Computed values

Q: What does HSE give for K₂AuBr₅ [C2/m, No. 12]?
A: The density is 3.867 g/cm³, the mean distance to the nearest neighbour is 2.731 Å, the lattice constant a is 9.853 Å, the lattice constant b is 8.813 Å, the lattice constant c is 7.725 Å and the β of the conventional cell is 120.3 °.

Q: What does GGA-PBEsol give for Li₆BiSb [C2/m, No. 12]?
A: The density is 3.888 g/cm³, the mean distance to the nearest neighbour is 2.703 Å, the lattice constant a is 18.55 Å, the lattice constant b is 4.692 Å, the lattice constant c is 8.127 Å and the β of the conventional cell is 116.0 °.

Task: estimate the r²SCAN result for NiPt₂AgCu₄ [Pmm2, No. 25].
Answer: density 12.82 g/cm³, mean distance to the nearest neighbour 2.542 Å, lattice constant a 2.692 Å, lattice constant b 7.418 Å, lattice constant c 5.263 Å and mean distance from Ni to its 12 nearest neighbours 2.604 Å

Task: estimate the r²SCAN result for BaInGaO₄ [Imma, No. 74].
Answer: density 6.243 g/cm³, mean distance to the nearest neighbour 2.130 Å, lattice constant a 6.371 Å, lattice constant b 6.818 Å, lattice constant c 9.451 Å and mean distance from In to its 6 nearest neighbours 2.228 Å

Q: What does r²SCAN give for Si₃C₂ [Imm2, No. 44]?
A: The density is 3.046 g/cm³, the mean distance to the nearest neighbour is 1.939 Å, the lattice constant a is 3.148 Å, the lattice constant b is 16.39 Å, the lattice constant c is 4.576 Å and the mean distance from Si to its 2 nearest neighbours is 1.969 Å.

Task: estimate the r²SCAN result for La₄Ag₃Au [Pm, No. 6].
Answer: density 7.887 g/cm³, mean distance to the nearest neighbour 3.094 Å, lattice constant a 5.966 Å, lattice constant b 4.938 Å, lattice constant c 7.692 Å and β of the conventional cell 90.15 °

Q: What does GGA-PBEsol give for Ni₆MnFe₅ [Cm, No. 8]?
A: The density is 8.734 g/cm³, the mean distance to the nearest neighbour is 2.452 Å, the lattice constant a is 8.632 Å, the lattice constant b is 4.966 Å, the lattice constant c is 7.445 Å and the β of the conventional cell is 125.2 °.

Q: What does GGA-PBEsol give for K2NaP [P63mc]?
A: The density is 1.759 g/cm³, the mean distance to the nearest neighbour is 3.026 Å, the lattice constant a is 5.557 Å, the lattice constant c is 9.328 Å, the mean distance from Na to its 9 nearest neighbours is 3.451 Å and the mean distance from K to its 9 nearest neighbours is 3.470 Å.

Q: What does GGA-PBEsol give for Er₄Co₄BC₃ [Fmmm, No. 69]?
A: The density is 9.024 g/cm³, the mean distance to the nearest neighbour is 2.016 Å, the lattice constant a is 7.169 Å, the lattice constant b is 7.311 Å, the lattice constant c is 13.36 Å and the mean distance from C to its 2 nearest neighbours is 1.794 Å.

Q: What does HSE06+D3 give for ScSbSe2S [Pm]?
A: The density is 4.631 g/cm³, the mean distance to the nearest neighbour is 2.611 Å, the lattice constant a is 6.930 Å, the lattice constant b is 3.826 Å, the lattice constant c is 9.649 Å and the β of the conventional cell is 90.47 °.

Q: What does GGA-PBEsol give for Y3In3SeS5 [Cm]?
A: The density is 4.690 g/cm³, the mean distance to the nearest neighbour is 2.820 Å, the lattice constant a is 6.794 Å, the lattice constant b is 11.77 Å, the lattice constant c is 7.865 Å and the β of the conventional cell is 106.7 °.

Q: What does r²SCAN give for Ir₄Cu₃Ni [Fmm2, No. 42]?
A: The density is 16.21 g/cm³, the mean distance to the nearest neighbour is 2.599 Å, the lattice constant a is 5.354 Å, the lattice constant b is 8.676 Å, the lattice constant c is 8.981 Å and the mean distance from Ni to its 12 nearest neighbours is 2.638 Å.